Crystal & Symmetry & System & Functional & Binding energy with respect to the top of the valence band [eV] & BE shift [eV] & Initial-state shift [eV] & Relaxation contribution to the binding energy shift [eV] \\
\hline
Ge4 O9 Sr1 & P321 & Sr 3d core level, reference: strontium, in space group 225 & r2SCAN meta-GGA & 131.84 & -2.36 & -4.58 & 2.22 \\